{"compound": "trigonal MoTi₂TaCN₃", "space_group": "P3m1", "method": "PBE", "Fermi-level density of states [states/eV per atom]": 0.561, "spin polarization near the Fermi level [%]": 16.08, "maximum spin magnetic moment on a single atom [μB]": 0.321}
{"compound": "cubic intermetallic PtCu₃", "space_group": "Pm3̄m", "method": "LDA+SOC", "remark": "doubtful", "Fermi-level density of states [states/eV per atom]": 0.474, "⟨vF⟩ [10⁵ m/s]": 5.450}
{"compound": "orthorhombic cesium rubidium iron arsenide CsRbFe₄As₄", "space_group": "Cmmm", "system": "-2.4% equibiaxial strain in (100)", "method": "LDA", "Fermi-level density of states [states/eV per atom]": 0.909, "spin polarization near the Fermi level [%]": -72.54, "maximum spin magnetic moment on a single atom [μB]": 1.001}
{"compound": "MoP", "space_group": "P63/mmc", "system": "+3% uniaxial strain along [1-100]", "method": "r²SCAN", "remark": "doubtful", "Fermi-level density of states [states/eV per atom]": 0.454}
{"compound": "orthorhombic intermetallic Mg₆LaAg", "space_group": "Amm2", "system": "at a pressure of 1.5 GPa", "method": "r²SCAN", "remark": "doubtful", "Fermi-level density of states [states/eV per atom]": 0.346}
{"compound": "tetragonal intermetallic TiNi", "space_group": "P4/nmm", "system": "+2% equibiaxial strain in (001)", "method": "PBEsol", "Fermi-level density of states [states/eV per atom]": 1.296, "⟨vF⟩ [10⁵ m/s]": 2.049, "strain energy [meV per atom]": 7.356, "average in-plane stress (tensile positive) [GPa]": 4.335}
{"compound": "WTiO4", "space_group": "Cmmm", "system": "+2% biaxial strain in the (010) plane, other dimensions held", "method": "revPBE", "Fermi-level density of states [states/eV per atom]": 0.717, "strain energy [meV per atom]": 17.01, "average in-plane stress (tensile positive) [GPa]": 10.77}
{"compound": "tetragonal strontium zirconium vanadium oxide Sr₂ZrVO₆", "space_group": "P4/mmm", "method": "r²SCAN", "Fermi-level density of states [states/eV per atom]": 0.200, "spin polarization near the Fermi level [%]": 100, "maximum spin magnetic moment on a single atom [μB]": 0.810}